First-principles data

DFT (r2SCAN) run on Ga5ScN6 (#146) finished: elastic Debye temperature = 584.0 K
rev-vdW-DF2 run on ordered GeS0.5Se0.5 (#166) finished: elastic Debye temperature = 362.9 K
DFT (PBEsol) run on InGa2N3 (#156) finished: elastic Debye temperature = 500.2 K
revPBE run on ordered Ga0.5Al0.5P (#156) finished: elastic Debye temperature = 462.4 K
GFN1-xTB (tight binding) run on ordered In0.6Ga0.4N (#8) finished: elastic Debye temperature = 337.0 K
optB88-vdW run on bcc iron finished: elastic Debye temperature = 487.3 K [measured: Debye temperature = 470 K (α (bcc), ferromagnetic)]
DFT (PBE) run on Hg2ZnTe3 (C2) finished: elastic Debye temperature = 125.3 K
PET-OMat-S (machine-learned potential) run on ordered AlAs0.5Sb0.5 (#21) finished: elastic Debye temperature = 325.6 K
DFT (r2SCAN) run on ordered Nb0.5Ta0.5C (#123) finished: elastic Debye temperature = 664.9 K
DFT (PBEsol) run on ordered MgS0.75Te0.25 (#156) finished: elastic Debye temperature = 278.0 K
DFT (PBE) run on ordered In0.5Al0.5N (#156) finished: elastic Debye temperature = 528.3 K
MACE-MPA-0 (machine-learned potential) run on Al3P2As (#44) finished: elastic Debye temperature = 465.0 K
PET-OMAD-S (machine-learned potential) run on In4GaBAs6 (Cm) finished: elastic Debye temperature = 261.4 K
MACE-MPA-0 (machine-learned potential) run on In3GaAl2N6 (#8) finished: elastic Debye temperature = 483.8 K
DFT (PBE) run on TiFeSb (#216) (remark: doubtful) finished: elastic Debye temperature = 361.3 K
DFT (PBEsol) run on InAl3Sb2As2 (Amm2), on the lattice of GaAl3Sb2As2 finished: elastic Debye temperature = 281.9 K
DFT (PBE) run on ordered Ta0.5Nb0.5N (#187) finished: elastic Debye temperature = 626.9 K
GFN1-xTB (tight binding) run on Ga6Al2NP7 (Pm) finished: elastic Debye temperature = 399.9 K
MACE-MPA-0 (machine-learned potential) run on CdMnTe2 (C2/m) finished: elastic Debye temperature = 188.0 K
PET-OMat-S (machine-learned potential) run on PtAl (#166) finished: elastic Debye temperature = 234.1 K
DFT (LDA) run on ordered Hg0.5Mg0.5S (#186) finished: elastic Debye temperature = 204.2 K
DFT (LDA) run on wurtzite magnesium oxide (#186), cell parameters taken from ZnO finished: elastic Debye temperature = 618.2 K [measured: unstrained MgO (periclase, Fm-3m): Debye temperature = 946 K (single crystal)]
DFT (PBEsol) run on InGa2P3 (#119) finished: elastic Debye temperature = 374.8 K
DFT (LDA) run on ordered Si0.5Sn0.25Ge0.25 (#115) finished: elastic Debye temperature = 375.9 K